Simulation summary

According to DFT (r2SCAN), HfTiZn (P4/nmm) has a Hf 5d electron count per atom (filled states) of 3.2, a DOS-weighted average of E − EF over occupied Hf 5d states of -1.81 eV, a Ti 3d electron count per atom (filled states) of 3.0, a DOS-weighted average of E − EF over occupied Ti 3d states of -1.31 eV, a Zn 3d electron count per atom (filled states) of 9.9 and a DOS-weighted average of E − EF over occupied Zn 3d states of -7.33 eV.